1. B2NP [P3m1]: PBE0 calculated electronic band gap 1.94 eV
2. GeBi2SeTe3 [Imm2]: LDA density ρ 7.367 g/cm3, mean nearest-neighbor separation 2.810 Å, a 5.947 Å, b 6.056 Å, unit cell dimension c 11.92 Å, mean bond length between the Bi site and its 6 nearest neighbours 3.039 Å